First-principles data

formula; system; functional; remark; energy measured from the phase-separated perovskites 0.75 SrTiO3 + 0.25 LaAlO3 [meV per formula unit]
perovskite SrTiO3/LaAlO3 (110) superlattice; 3 and 1 cation planes in turn, stress-free; HSE06 on r2SCAN+rVV10 geometries; not checked against measurements; 41.7